Computed values

Task: estimate the PBEsol result for ZrGeSiN4 (space group Cm).
Answer: cell volume per atom 10.9 Å³ per atom

Task: estimate the r2SCAN result for rock-salt LaAs (space group Fm-3m) (remark: doubtful: it includes the strain energy of another functional's geometry).
Answer: ΔEf -1.86 eV atom⁻¹
Experimentally, it has a formation enthalpy of -73 kcal/mol (NaCl structure).

Q: What does PBEsol give for Ti4CN3 (space group Cmmm)?
A: The cell volume per atom is 9.4 Å³ per atom.

Task: estimate the PBEsol result for Cd5Zn3SSe7 (space group R3m) (biaxially strained by -1.2% in the (0001) plane).
Answer: ΔE vs. the undeformed cell 2.491 meV/atom and avg. in-plane stress (+ = tension) -1.158 GPa

Task: estimate the rev-vdW-DF2 result for MnS2 (space group R-3m).
Answer: electronic DOS in a window of about ±0.2 eV centered on the Fermi energy 0.461 states/eV per atom, average band velocity magnitude at EF 2.439 10⁵ m/s, spin polarization near EF -11.62 %, maximum atom-resolved spin moment 2.713 μB, polarization-averaged intraband plasma energy 2.108 eV and unscreened plasma energy in the basal plane 2.508 eV
Experiment gives MnS2 (Pa-3) an ordered moment of 5 μB (for Mn, 4.2 K).

Task: estimate the mBJ result for Hg3S2Se (space group P3m1).
Answer: me* 0.05 m_e

Task: estimate the r2SCAN result for rock-salt PbTe (space group Fm-3m).
Answer: calculated band gap 1.09 eV
As measured, it has a band gap of 0.31 eV (rock salt, 300 K).

Q: What does PET-OMat-S (machine-learned potential) give for AlInGa2Zn2O8 (space group Pm) (-1.5% strain applied along the [100] axis)?
A: The cell volume per atom is 11.3 Å³ per atom.

Task: estimate the vdW-DF2 result for matlockite-type BaFCl (space group P4/nmm).
Answer: lowest ω_opt(Γ) (< 0 if imaginary) 80.20 cm-1

Task: estimate the PBE result for Ca4Se3Te (space group Cm).
Answer: ΔEf -1.69 eV atom⁻¹

Q: What does WC give for GeHf5N8 (space group R-3m) (remark: doubtful: it includes the strain energy of another functional's geometry)?
A: The ΔEf is -1.31 eV atom⁻¹.

Q: What does SevenNet-l3i5 (machine-learned potential) give for WSbO5 (space group Pnma)?
A: The cell volume per atom is 17.7 Å³ per atom.